| Compound | Space group | System | Method | Remark | Work function [eV] |
|---|---|---|---|---|---|
| Al2Fe3Ti(101) | P4/mmm, tetragonal | 10.9 Å film | r2SCAN meta-GGA | doubtful | 3.95 |
| Al3MnSc3Si2(10-10) | P-62m, hexagonal | 22.8 Å film | DFT-LDA | not the ground state; doubtful | 3.24 |